At the DFT-PBE level, tetragonal silver tetrachloroaluminate [P-42c] shows an elastic Debye temperature of 94.44 K.